Simulation summary

Formula  Space group  System  Theory  Remark  Result
CaCu₄Tl  F4̄3m  -  vdW-DF-C09  -  average DOS within approximately ±0.2 eV of the Fermi level 0.475 states/eV per atom; G_VRH 44.84 GPa; Young's modulus E in the Hill approximation 116.8 GPa; c11 146.6 GPa; c12 74.51 GPa; c44 51.90 GPa
NaAgAl2S4  I-4  -2% biaxial strain in the (001) plane  r2SCAN+D3(BJ)  -  atomic volume 21.5 Å3/atom
Cd₂Sn₂As₂BiSb  C2  at 1 GPa  DFT-r2SCAN  without LO-TO splitting  highest Γ-point phonon frequency 208 cm-1
In₃Te₂  C2/m  -  DFT-PBEsol  -  calculated band gap Eg 0.00 eV